Compound & Space group & Case & Theory & Result \\
\hline
ordered Si$_{0.5}$Ge$_{0.25}$Sn$_{0.25}$ & Pmm2 & +1.5% (001) epitaxial strain, {001} in tetragonal indexing & GGA-PBEsol & cell length a 4.117 Å; cell length b 4.142 Å; unit cell dimension c 5.709 Å \\
MoW$_2$Ta & P4/mmm & Nb-on-Ta substitution, 1-in-8 replacement & r²SCAN & cell length a 3.189 Å; unit cell dimension c 6.401 Å; ⟨d⟩ from the doped site to its 8 NNs 2.785 Å; ΔV/V (per-atom volumes) 0.016 % \\